Simulation summary

- N-decorated V_O near the interface between the (001) face of monoclinic HfO2 and amorphous SiO2, 0.6 angstroms inside the SiO2 (amorphous) from interface 1: r²SCAN (remark: one site in one model; the defect moves or rebonds away from this site; includes a wider rearrangement of the stack; its depth differs with its charge; the same calculation in HSE06 missed its lab check) Et − EV (+2/+1, m-HfO2) 0.87 eV